Calculated properties

Task: estimate the DFT (PBEsol) result for Y4O4TeSe (space group Cmmm).
Answer: average distance from Se to its 22 nearest neighbors 3.594 Å

Task: estimate the DFT-LDA result for Hg substituting for Zn in tetragonal ordered Zn0.5Cd0.5Te (space group No. 115) (1 out of 8).
Answer: energy of substitution 0.48 eV

Q: What does PBE+D3(BJ) give for Cu2WS2Se2 (space group Fmm2) (remark: doubtful)?
A: The conduction-band effective mass is 1.14 mₑ.

Q: What does PBE+D3(BJ) give for Sc substituting for Nb (site 4 of 4) in trigonal ordered NbSe1.75Te0.25 (space group No. 156) (1 out of 12)?
A: The energy of substitution is -0.57 eV.

Q: What does DFT (PBEsol) give for Zn substituting for Ge in rhombohedral Co3 Ge1 Pd1 Si3 (space group No. 146) (1 out of 4)?
A: The N(E) within ~0.4 eV of EF is 0.328 states/eV per atom.

Task: estimate the DFT (PBEsol) result for a neutral missing Sn atom (next to 6 Pt) in hexagonal Cu1 Pt1 Sn2 (space group No. 187) (supercell size: 32 atoms, reference: pure elements).
Answer: defect formation enthalpy ΔHf 2.89 eV

Q: What does r2SCAN meta-GGA give for CaMg2WO6 (space group P21/c)?
A: The formation energy from the elements is -2.81 eV per atom.

Q: What does r2SCAN meta-GGA give for monoclinic Cd1 Mg1 O3 Zn1 (space group No. 8)?
A: The unit cell dimension a is 12.34 Å, the b-axis length is 3.341 Å, the length of lattice vector c is 7.998 Å and the β angle of the conventional unit cell is 105.0 °.